Calculated properties

perovskite-type BaTiO3 in which hafnium replaces 1 of the titanium atoms in 8 formula units, R3m, stress-free by PBEsol (remark: not checked against measurements) → lowest zone-center optical phonon (40-atom cell, no LO-TO splitting) 94 cm-1, highest zone-center optical phonon (40-atom cell, no LO-TO splitting) 793 cm-1
Be-substituted rocksalt MgO (1 Be_Mg per 16-f.u. cell), (001) film coherently strained by +2% in plane, Cm space group by PBEsol (remark: not checked against measurements) → lowest zone-center optical phonon (32-atom cell, no LO-TO splitting) 177 cm-1, highest zone-center optical phonon (32-atom cell, no LO-TO splitting) 700 cm-1
perovskite compound SrTiO3, monoclinic Cc structure, (111) film constrained to the SrNbO3 lattice by PBEsol (remark: not checked against measurements) → lowest zone-center optical phonon (20-atom cell, no LO-TO splitting) 48 cm-1, highest zone-center optical phonon (20-atom cell, no LO-TO splitting) 790 cm-1
perovskite SrTiO3 with 1 Y and 1 Ta both substituting for Ti per 4 formula units, energetically preferred among sampled configurations, mechanically free, P1 structure by PBEsol (remark: not checked against measurements) → lowest zone-center optical phonon (20-atom cell, no LO-TO splitting) 62 cm-1, highest zone-center optical phonon (20-atom cell, no LO-TO splitting) 818 cm-1
rutile TiO2, stress-free, space group I212121 by PBEsol (remark: not checked against measurements; its symmetry isn't settled) → lowest zone-center optical phonon (24-atom cell, no LO-TO splitting) 13 cm-1, highest zone-center optical phonon (24-atom cell, no LO-TO splitting) 795 cm-1
anatase TiO2 with 1 Al for Ti and 1 P for Ti in 8 formula units, lowest arrangement found, stress-free, space group P1 by PBEsol (remark: not checked against measurements) → lowest zone-center optical phonon (24-atom cell, no LO-TO splitting) 54 cm-1, highest zone-center optical phonon (24-atom cell, no LO-TO splitting) 1056 cm-1
perovskite SrTiO3 with 3 Ba for Sr in 4 formula units, lowest arrangement found, (001) film clamped to the lattice of SrMoO3, space group Pm by PBEsol (remark: not checked against measurements; for one orientation of the dopants) → lowest zone-center optical phonon (20-atom cell, no LO-TO splitting) 94 cm-1, highest zone-center optical phonon (20-atom cell, no LO-TO splitting) 784 cm-1
perovskite SrHfO3 supercell of 8 formula units with 2 Hf replaced by Y and 1 O removed, most stable of the arrangements considered, mechanically free, symmetry Pm by PBEsol (remark: not checked against measurements) → lowest zone-center optical phonon (39-atom cell, no LO-TO splitting) 32 cm-1, highest zone-center optical phonon (39-atom cell, no LO-TO splitting) 790 cm-1
perovskite (BaTiO3)_8 containing 1 Ti-site Al and 1 O-site F, lowest-energy arrangement identified, zero stress, space group Cm (No. 8) by PBEsol (remark: not checked against measurements) → lowest zone-center optical phonon (40-atom cell, no LO-TO splitting) 94 cm-1, highest zone-center optical phonon (40-atom cell, no LO-TO splitting) 767 cm-1
perovskite compound SrTiO3, (110) film at -3% biaxial strain, space group Imm2 by PBEsol (remark: not checked against measurements) → lowest zone-center optical phonon (20-atom cell, no LO-TO splitting) 72 cm-1, highest zone-center optical phonon (20-atom cell, no LO-TO splitting) 856 cm-1
rutile TiO2 with 2 Al for Ti and 1 O vacancy in 8 formula units, lowest arrangement found, (101) film clamped to the lattice of MoO2, space group P1 by PBEsol (remark: not checked against measurements) → lowest zone-center optical phonon (23-atom cell, no LO-TO splitting) 69 cm-1, highest zone-center optical phonon (23-atom cell, no LO-TO splitting) 844 cm-1
RP-type layered perovskite Ba4Zr3O10, stress-free, space group Cmce by PBEsol (remark: not checked against measurements; its symmetry isn't settled) → lowest zone-center optical phonon (34-atom cell, no LO-TO splitting) 18 cm-1, highest zone-center optical phonon (34-atom cell, no LO-TO splitting) 782 cm-1
perovskite SrTiO3 with 3 Hf for Ti in 8 formula units, one quasi-random cell, stress-free, space group P1 by PBEsol (remark: not checked against measurements) → lowest zone-center optical phonon (40-atom cell, no LO-TO splitting) 46 cm-1, highest zone-center optical phonon (40-atom cell, no LO-TO splitting) 842 cm-1
perovskite GdScO3, (001) film at +3% biaxial strain, space group Cc by PBEsol (remark: not checked against measurements) → lowest zone-center optical phonon (20-atom cell, no LO-TO splitting) 75 cm-1, highest zone-center optical phonon (20-atom cell, no LO-TO splitting) 635 cm-1
Be-substituted rocksalt MgO (4 Be_Mg per 16-f.u. cell), lowest arrangement found, stress-free, space group Pmn21 by PBEsol (remark: not checked against measurements) → lowest zone-center optical phonon (32-atom cell, no LO-TO splitting) 182 cm-1, highest zone-center optical phonon (32-atom cell, no LO-TO splitting) 906 cm-1
anatase TiO2 co-doped with 4 In and 4 Ta on Ti sites per 8 formula units, minimum-energy configuration among those examined, no residual stress, sp. gr. P2/c by PBEsol (remark: not checked against measurements) → lowest zone-center optical phonon (24-atom cell, no LO-TO splitting) 36 cm-1, highest zone-center optical phonon (24-atom cell, no LO-TO splitting) 807 cm-1
TiO2 in the rutile structure with Ti partially replaced by Sc and Ta (4 and 4, respectively, in 8 formula units), minimum-energy configuration among those examined, no residual stress, sp. gr. P-421m by PBEsol (remark: not checked against measurements) → lowest zone-center optical phonon (24-atom cell, no LO-TO splitting) 58 cm-1, highest zone-center optical phonon (24-atom cell, no LO-TO splitting) 845 cm-1
perovskite SrHfO3 with 1 V_Sr + 1 V_O per 8 f.u., most stable of the arrangements considered, mechanically free, symmetry Pm by PBEsol (remark: not checked against measurements) → lowest zone-center optical phonon (38-atom cell, no LO-TO splitting) 38 cm-1, highest zone-center optical phonon (38-atom cell, no LO-TO splitting) 844 cm-1
rutile-phase TiO2 containing 2 Al in place of Ti and 1 vacant O site per 16 formula units, most energetically favorable configuration examined, (100) film epitaxially constrained to the RuO2 lattice, symmetry P1 by PBEsol (remark: not checked against measurements; the rutile cell can't hold a distortion that may lower it) → lowest zone-center optical phonon (47-atom cell, no LO-TO splitting) 54 cm-1, highest zone-center optical phonon (47-atom cell, no LO-TO splitting) 872 cm-1
perovskite (SrTiO3)_4 containing 1 Sr-site La and 1 Ti-site Al, lowest-energy arrangement considered, -2% biaxial epitaxial strain, (111) film, SG P1 by PBEsol (remark: not checked against measurements; for one orientation of the dopants) → lowest zone-center optical phonon (20-atom cell, no LO-TO splitting) 58 cm-1, highest zone-center optical phonon (20-atom cell, no LO-TO splitting) 838 cm-1
(111)-oriented SrTiO3/LaAlO3 perovskite superlattice, P1 phase, 2/2 stacking of cation planes, no applied stress by PBEsol (remark: not checked against measurements; functionals give different space groups) → lowest zone-center optical phonon (40-atom cell, no LO-TO splitting) 38 cm-1, highest zone-center optical phonon (40-atom cell, no LO-TO splitting) 811 cm-1
perovskite SrTiO3 with 4 Ba for Sr in 8 formula units, one quasi-random cell, (001) film clamped to the lattice of SrVO3, space group P42mc by PBEsol (remark: not checked against measurements; for one orientation of the dopants) → lowest zone-center optical phonon (40-atom cell, no LO-TO splitting) 80 cm-1, highest zone-center optical phonon (40-atom cell, no LO-TO splitting) 835 cm-1
TiO2 in the rutile structure with Ti partially replaced by In and Sb (1 and 1, respectively, in 8 formula units), lowest-energy arrangement identified, zero stress, space group Cm (No. 8) by PBEsol (remark: not checked against measurements) → lowest zone-center optical phonon (24-atom cell, no LO-TO splitting) 77 cm-1, highest zone-center optical phonon (24-atom cell, no LO-TO splitting) 788 cm-1
rutile TiO2 with 1 O replaced by N and 1 interstitial hydrogen in a supercell of 16 formula units, lowest-energy arrangement identified, zero stress, space group Cm (No. 8) by PBEsol (remark: not checked against measurements; the rutile cell can't hold a distortion that may lower it) → lowest zone-center optical phonon (49-atom cell, no LO-TO splitting) 57 cm-1, highest zone-center optical phonon (49-atom cell, no LO-TO splitting) 3154 cm-1
a (111) superlattice of perovskite SrTiO3 and CaZrO3, 1 and 1 cation planes in turn, stress-free, space group Pc by PBEsol (remark: not checked against measurements) → lowest zone-center optical phonon (40-atom cell, no LO-TO splitting) 81 cm-1, highest zone-center optical phonon (40-atom cell, no LO-TO splitting) 786 cm-1
rutile TiO2, epitaxial (001) film with 25% of the strain needed to match RuO2, P42/mnm symmetry by PBEsol (remark: not checked against measurements) → lowest zone-center optical phonon (24-atom cell, no LO-TO splitting) 26 cm-1, highest zone-center optical phonon (24-atom cell, no LO-TO splitting) 806 cm-1
rutile-phase TiO2 containing 2 B in place of Ti and 1 vacant O site per 12 formula units, energetically preferred among sampled configurations, mechanically free, P1 structure by PBEsol (remark: not checked against measurements; the rutile cell is partly reconstructed; the rutile cell can't hold a distortion that may lower it) → lowest zone-center optical phonon (35-atom cell, no LO-TO splitting) 79 cm-1, highest zone-center optical phonon (35-atom cell, no LO-TO splitting) 1193 cm-1
NaCl-type MgO–BeO superlattice with (001) orientation, P21 phase, 3/1 stacking of cation planes, no applied stress by PBEsol (remark: not checked against measurements; functionals give different space groups) → lowest zone-center optical phonon (16-atom cell, no LO-TO splitting) 179 cm-1, highest zone-center optical phonon (16-atom cell, no LO-TO splitting) 862 cm-1
perovskite CaTiO3 with 3 Sn for Ti in 8 formula units, one quasi-random cell, stress-free, space group P1 by PBEsol (remark: not checked against measurements) → lowest zone-center optical phonon (40-atom cell, no LO-TO splitting) 78 cm-1, highest zone-center optical phonon (40-atom cell, no LO-TO splitting) 765 cm-1
perovskite SrTiO3 supercell of 8 formula units with 1 Ti replaced by Ca and 1 O removed, energetically preferred among sampled configurations, mechanically free, P1 structure by PBEsol (remark: not checked against measurements) → lowest zone-center optical phonon (39-atom cell, no LO-TO splitting) 38 cm-1, highest zone-center optical phonon (39-atom cell, no LO-TO splitting) 861 cm-1
rutile TiO2 with 1 Mg for Ti and 1 O vacancy in 8 formula units, lowest arrangement found, (110) film at -2% biaxial strain, space group Cm by PBEsol (remark: not checked against measurements; for one orientation of the dopants) → lowest zone-center optical phonon (23-atom cell, no LO-TO splitting) 87 cm-1, highest zone-center optical phonon (23-atom cell, no LO-TO splitting) 871 cm-1
rutile TiO2 with 4 interstitial H and 1 Ti vacancy in 16 formula units, lowest arrangement found, stress-free, space group Cm by PBEsol (remark: not checked against measurements) → lowest zone-center optical phonon (51-atom cell, no LO-TO splitting) 34 cm-1, highest zone-center optical phonon (51-atom cell, no LO-TO splitting) 3111 cm-1